Simulation summary

Calculations on D03 Cu3Sb (non-spin-polarized) with r²SCAN+rVV10 yield a density of 8.97 g/cm^3, a cohesive energy E_c of 3.59 eV/atom and a N(E_F) of 0.254 per eV per atom. With r²SCAN+U, we obtain for monoclinic Zr2VO5 (Cc, monoclinic) a shear modulus μ of 65 GPa and a Young's modulus of 171 GPa. With DFT (r2SCAN), we obtain for trigonal FeScGaAlN4 (P3m1, trigonal) (remark: the magnetic order is undecided) a maximum local moment m_max of 3.25 Bohr magnetons, a magnetization of 0.00 T and a Fermi-level spin polarization magnitude of 0.00 %. With DFT (r2SCAN), we obtain for monoclinic Na4WO5 (C2/m, monoclinic) a shear modulus μ of 46 GPa and a Young's modulus of 114 GPa. With hybrid DFT (HSE06), we obtain for triclinic Al3V3Si2B2O16 (P1, triclinic) a Young's modulus calculated with HSE06 of 348 GPa, an elastic shear modulus μ at the HSE06 level of 138 GPa and a bulk modulus of elasticity of 241 GPa. Calculations on monoclinic YRhTiO5 (P2_1, monoclinic) with DFT (r2SCAN) yield a net spin moment of 0.00 μB per atom. With r²SCAN+rVV10, we obtain for orthorhombic Mn3AlAs3 (C222_1, orthorhombic) a density of 4.72 g/cm^3, an energy above the convex hull of competing phases of 26 meV/atom and a cohesive energy E_c of 3.77 eV/atom. With r²SCAN+rVV10, we obtain for AgGeSiTe4 (C2/m) a net spin moment of 0.00 μB per atom. With PBEsol+DMFT at 600 K with a fixed double counting, we obtain for TiCrAs (Pnma) (double counting: fixed, bands: pbesol, kelvin: 600) a minimum of the magnetic-ion character at the VBM and at the CBM (DMFT, 0 if gapless or if the gap is set by a wide band) of 0.00 %. With DFT (r2SCAN), we obtain for rhombohedral Co12Ni (R-3, rhombohedral) a shear modulus μ of 99 GPa and a Young's modulus of 257 GPa. With hybrid DFT (HSE06), we obtain for tetragonal Ba3Ta4ReO15 (P4/mbm, tetragonal) (remark: the magnetic order is undecided) a maximum local moment m_max of 1.28 Bohr magnetons, a magnetization of 0.00 T and a ferromagnetic stabilization energy relative to the lowest competing magnetic order of 1 meV per magnetic atom. With hybrid DFT (HSE06), we obtain for tetragonal SrLa2MnAl2O9 (I4/mmm, tetragonal) a calculated energy gap of 1.77 eV. With DFT (r2SCAN), we obtain for triclinic FeNi2Au (P-1, triclinic) a formation enthalpy of -0.06 eV/atom. With r²SCAN+U, we obtain for orthorhombic Y2AgNiO5 (Immm, orthorhombic) a maximum local moment m_max of 1.63 Bohr magnetons, a magnetization of 0.00 T and a ferromagnetic stabilization energy relative to the lowest competing magnetic order of -25 meV per magnetic atom. Calculations on AuInS2 (I-42m) with r²SCAN+rVV10 yield a net spin moment of 0.00 μB per atom. With r²SCAN+rVV10, we obtain for Rb2PdCr2Te2Se2 (Fmm2) a bulk modulus of 22 GPa. Calculations on monoclinic ScGa3O3 (C2/m, monoclinic) with DFT (r2SCAN) yield a density of 5.04 g/cm^3, an energy above the convex hull of competing phases of 84 meV/atom, a cohesive energy E_c of 5.06 eV/atom and a N(E_F) of 0.11 per eV per atom. Calculations on monoclinic LiV6O15 (Cm, monoclinic) with DFT (r2SCAN) (remark: the magnetic order is undecided) yield a maximum local moment m_max of 0.21 Bohr magnetons, a magnetization of 0.04 T, a Fermi-level spin polarization magnitude of 100 % and a ferromagnetic stabilization energy relative to the lowest competing magnetic order of -1 meV per magnetic atom. With DFT (r2SCAN), we obtain for the (010) orthorhombic Co2MnSi surface (Cmcm, orthorhombic) a workfunction of 4.53 eV. Calculations on Cu2Mg2O3 (Cmm2) with DFT (r2SCAN) yield a formation enthalpy of -1.88 eV/atom. Calculations on rhombohedral BaSrLaMnSiHF4 (R3m, rhombohedral) with hybrid DFT (HSE06) yield a calculated energy gap of 1.19 eV. With DFT (r2SCAN), we obtain for monoclinic BaAl2Ge (C2/m, monoclinic) (non-spin-polarized) a formation enthalpy of -0.42 eV/atom. Calculations on LaFeF6 (C2/m) with r²SCAN+U yield a maximum local moment m_max of 4.05 Bohr magnetons, a magnetization of 0.00 T and a ferromagnetic stabilization energy relative to the lowest competing magnetic order of -83.8 meV per magnetic atom. Calculations on monoclinic YBiHfO5 (P2_1/c, monoclinic) (non-spin-polarized) with r²SCAN+rVV10 yield a formation enthalpy of -3.11 eV/atom. With r²SCAN+rVV10, we obtain for monoclinic PdCrSe3 (P2_1/c, monoclinic) a formation enthalpy of -0.49 eV/atom. Calculations on Mg3Fe9O15N (R3m) with DFT (r2SCAN) yield a net spin moment of 0.89 μB per atom. Calculations on the (111) surface of Ti4MnIn2Al (P4/mmm) with DFT (r2SCAN) yield a workfunction of 4.09 eV. Calculations on cubic Th2TiWN6 (Fm-3m, cubic) with DFT (r2SCAN) yield a formation enthalpy of -1.40 eV/atom. With r²SCAN+rVV10, we obtain for the (10-14) rhombohedral CaIn2Sb2 surface (R-3m, rhombohedral) a workfunction of 3.68 eV. With DFT (r2SCAN), we obtain for the (010) orthorhombic K3NaCd2Bi2O surface (Immm, orthorhombic) a specific surface energy of 0.30 J m⁻². Calculations on rhombohedral YbFeO3 (R3c, rhombohedral) with DFT (r2SCAN) yield a maximum altermagnetic spin splitting of 0.17 eV, an average AM spin splitting of 0.020 eV and an altermagnetic (AM) stabilisation energy ΔE = min(E_non-AM) − min(E_AM) of 39.4 meV per magnetic atom. With r²SCAN+DMFT at 600 K with U = 6.2 eV and a fixed double counting, paramagnetic, we obtain for tetragonal Fe6CoPt2 (I4/mmm, tetragonal) (u: 6.2, double counting: fixed, bands: r2scan, kelvin: 600) a band gap of the paramagnetic state from DMFT of 0.0 eV, a largest dynamically screened local magnetic moment along a single axis in the paramagnetic phase (DMFT) of 2.27 Bohr magnetons and a max. local √⟨m_z²⟩ (DMFT) of 2.62 Bohr magnetons.